Calculations on N diffusion in bulk hcp Ti with r2SCAN (remark: this method missed its lab check) yield an interstitial N migration barrier of 2.50 eV.

Calculations on the ligand transfer O* + CH3COCl → O-CO(CH3)* + Cl*, which hands Cl to a top Mg atom (originally bonded to 5 O) on bare MgO(100) surface (1.41 nm² cell) with HSE06-D3(BJ)//r2SCAN+rVV10 (remark: not checked against measurements) yield a ΔE_ads before reaction (negative if bound) of -0.63 eV and a reaction energy referenced to the separated reactants of -1.64 eV.

With PBEsol on HSE06 geometries, we obtain for Bi_Y in cubic Y2O3 (No. 206) (charge -1, spin 1/2, on the Y site with 6 O at a mean 2.28 Å, about C3 symmetry, nucleus: O with 4 Y at 2.25 to 2.32 Å, 5.69 Å from the atom with the most spin, mean of 3 alike) (remark: this charge is never the stable one) a ¹⁷O A_iso of -1.72 MHz, a ¹⁷O dipolar hyperfine coupling T (A∥ = a_iso + 2T) of -0.34 MHz, an oxygen-17 quadrupole coupling constant (QCC) of -0.83 MHz and a Voronoi spin population of the atom of 0.002 electrons.

Calculations on Au_In in InP with r2SCAN+rVV10 with HSE06 band edges (remark: unreliable, as a larger cell changes the relaxation energy greatly) yield a Franck–Condon relaxation energy on electron trapping by the 0 charge state of 0.16 eV.

With PBEsol on r2SCAN geometries, we obtain for diffusion of interstitial Ta in Nb2N (No. 162) (remark: not checked against measurements; a lower, disordered structure isn't counted; a lower path may be missing) an in-plane migration barrier, (001) plane of 0.77 eV, a dissolution energy of Ta at the rate-limiting saddle point (reference: bulk tantalum) of 8.59 eV and a migration barrier for purely interstitial diffusion, without occupying a host lattice site of 0.41 eV.

With harmonic transition-state theory on RPBE//rev-vdW-DF2, we obtain for the reaction CH3CH2CH2* → CH3CHCH2* + H* on Al/Cu-terminated θ-CuAl2(101) a lg(k_fwd/s⁻¹) at 200 °C of 0.3, a lg(k_fwd/s⁻¹) at 300 °C of 2.5, a lg(k_fwd/s⁻¹) at 400 °C of 4.0 and a log10 kb (s⁻¹ per site, unit coverages) at 300 °C of 9.7.

With rev-vdW-DF2 on r2SCAN+rVV10 geometries, we obtain for one H2 molecule in glassy MgAl2O4 (at one cell's bottleneck, in a ring of 3 Al, 1 Mg and 4 O atoms, centred 1.68 Å from the nearest atom of the undisturbed glass, closest contact H to Al 1.89 Å) (remark: not checked against measurements; a learned potential made the glass) an overall permeation barrier along the optimal minimum-energy path (MEP) through the glass, referenced to the isolated gas species of 2.06 eV and a diffusion activation energy ED (maximum along the most favourable pathway through the glass, measured from the most stable site) of 1.71 eV.

Calculations on a layer of F adatoms on Si-terminated TaSi2(10-12) (4.9 F atoms/nm²) with rev-vdW-DF2 (remark: this method missed its lab check on pure metals) yield an average F adsorption energy referenced to gaseous HF less half a H2 molecule, negative if exothermic of -1.25 eV.

Calculations on a Ga atom (bonded to 4 O; 2.94 Å from the defect) at an O vacancy holding two H (charge +2; as one H on metal and a hydroxyl; the missing O was bonded to 3 Ga; nearest metals Ga at 1.8 Å, Ga at 1.9 Å, Ga at 2.3 Å, Ga at 3.0 Å and Ga at 3.7 Å) in non-crystalline Ga2O3 with r2SCAN (remark: such values missed their lab check; a learned potential made the glass) yield a quadrupole interaction constant C_Q of the ⁷¹Ga nucleus of -12.6 MHz and an asymmetry ηQ of the quadrupole coupling tensor of 0.80.

Calculations on As on O's site in monoclinic ZrO2 (P21/c) (on the O site with 3 Zr neighbours at a mean 2.09 Å, net spin 0 μB at charge +1 and 1 μB at charge 0, in a metastable form at charge +1) with r2SCAN (remark: it has rearranged away from the named sites; a lower electronic state was found; one charge is never the lowest (negative U); the carrier changes its orbital on the way; the host also self-traps holes; such barriers missed their lab check, and real ones can be far lower) yield a classical barrier to hole trapping by the defect in charge state 0, from configuration-coordinate curves of 0.70 eV and a Marcus hole-capture barrier, q = 0 of 0.30 eV.

Calculations on the nitrogen-decorated oxygen vacancy close to the a-Al2O3/bixbyite-In2O3(001) interface (4.7 Å into the bixbyite In2O3 from interface 1) with HISS (remark: one site in one model; the defect moves or rebonds away from this site; includes a wider rearrangement of the stack; not checked against measurements) yield an energy of the passivation reaction (products minus reactants), with the atomic chemical potential set by N2 molecules and EF at the centre of the gap of bixbyite In2O3 of 2.66 eV and a passivation reaction energy (negative if exothermic) from NH3, releasing 3/2 H2 (Fermi level at mid-gap of bixbyite In2O3) of 3.89 eV.

Calculations on a Ga atom (bonded to 5 O; 3.91 Å from the defect) at interstitial H (charge +1; as a hydroxyl; nearest metals Ga at 2.3 Å, In at 2.6 Å, Ga at 2.7 Å, In at 2.9 Å and In at 2.9 Å) in amorphous InGaO_x (In/Ga = 1/5) with HSE06 on r2SCAN geometries (remark: such values missed their lab check; a learned potential made the glass) yield a quadrupole interaction constant C_Q of the ⁷¹Ga nucleus of 13.2 MHz.

Calculations on the reaction O-AlCl2* + H2 → O-AlHCl* + HCl (co-reactant's ligand exchange; following O-H* + AlCl3 → O-AlCl2* + HCl; the grafted Al is bonded to one O and one OH of the surface) on α-cristobalite SiO2(101) with 4.9 single silanols per nm² (1.63 nm² cell) with r2SCAN+rVV10 (remark: charges from the smooth valence density) yield a Bader atomic charge on the reacting Al centre at the saddle point of 2.45 e and a Bader atomic charge on the reacting Cl centre at the saddle point of -0.65 e.

Calculations on an extra Y atom in amorphous SiO2 with one OH group to six Si (charge 0, mean over cells' lowest sites) with r2SCAN (remark: not checked against measurements; the glass is a bond-switching model) yield a solution energy relative to bulk Y of -1.55 eV and a solution energy (atomic Y reference) of -5.67 eV.

Calculations on the attack of aqueous F⁻ that breaks the Si–Si bond of the SiGe cluster model SiF3-Si(SiH3)(GeH3)2 (3 further explicit waters, etchant at 1 mol/L, associative path) with ωB97M-V/C-PCM//B3LYP-D4 (remark: this method missed its lab check; no saddle was found, so a constrained structure stands in for it) yield a Gibbs energy of activation Δ‡G for TS1 measured from the isolated reactants (formation of the Si-F bond, 25 °C) of 33.9 kJ mol⁻¹.

With RPBE ΔSCF on r2SCAN+rVV10 geometries, we obtain for a C atom (in C4H10AlO; bonded to H, O and 2 C) of the adsorbed product of the step AlMe2(OiPr) → AlMe(OiPr)* + Me* on bare Al(111) (coverage 0.91 per nm²) (remark: not checked against measurements; the product may have lower forms) a core-level C 1s binding-energy shift (relative to C bonded to H, O and 2 C in gaseous AlMe2(OiPr), after adding the adsorbate-free surface's work function) of -1.02 eV.